compound  space group  functional  result
triclinic ZnAu2(CN)8·8H2O  P-1  r2SCAN+rVV10 shifted to the HSE06 gap  refractive index at long wavelengths 1.61; electronic permittivity 2.60; refractive index at 589 nm 1.63; birefringence at long wavelengths 0.199; birefringence at 589 nm 0.210; Abbe number 47
cubic ScTiNiIr  F-43m  r2SCAN  formation energy -0.7 eV per atom
monoclinic Sr2Pd2Sn3  C2/m  r2SCAN  elastic constant (C46) -3.3 GPa
monoclinic Tl2Bi2USe6  C2/m  r2SCAN+rVV10  electron density of states mass 5.5 m_e; effective density of conduction states at 300 K 3.2e+20 per cm³; distance to the next conduction band of its spin 0.00 eV; hole mass 5.5 m_e; hole density of states mass 5.1 m_e; effective density of valence states at 300 K 2.9e+20 per cm³
cubic W3Al  Pm-3n  r2SCAN  elastic constant (C11) 543 GPa; elastic constant (C12) 130 GPa; elastic constant (C44) 128 GPa
Mg4Pd5Au  P4/mmm  r2SCAN  mean Bader charge (Mg) 1.59 e; mean Bader charge (Pd) -1.21 e; mean Bader charge (Au) -0.31 e
tetragonal La2Pd3Ga4Ge  P-4m2  r2SCAN  reflectance (450 nm) 52 %; reflectance (550 nm) 56 %; reflectance (633 nm) 59 %; reflectance (650 nm) 61 %
orthorhombic SrRhAl4  Pmma  r2SCAN  interband ε2 (0.5 eV) 21; interband ε2 (0.75 eV) 12; interband ε2 (1 eV) 10; interband ε2 (1.25 eV) 13; interband ε2 (1.5 eV) 21; interband ε2 (2 eV) 26
cubic MgPdCuSn  F-43m  r2SCAN  states at Fermi level with spin-orbit coupling 0.23 per eV per atom
cubic CaYAl4  F-43m  r2SCAN  field gradient Vzz (Ca) 0.00 ×10²¹ V/m²; field gradient Vzz (Y) 0.00 ×10²¹ V/m²; field gradient Vzz (Al) 0.96 ×10²¹ V/m²; field gradient's asymmetry (Al) 0.00; quadrupole coupling size (Al) 3.42 MHz; highest NQR line (Al) 1.02 MHz
hexagonal Sr2FeGa3  P63/mmc  r2SCAN  absorption of a small sphere in water (400 to 700 nm) 21 μm²/μm³; absorption of a small sphere in water (700 to 1350 nm) 4.3 μm²/μm³
rhombohedral YAg2IO6  R-3  r2SCAN  field gradient Vzz (Ag) 7.54 ×10²¹ V/m²; field gradient's asymmetry (Ag) 0.00; field gradient Vzz (Y) 0.42 ×10²¹ V/m²; field gradient's asymmetry (Y) 0.00; field gradient Vzz (I) -0.70 ×10²¹ V/m²; field gradient's asymmetry (I) 0.00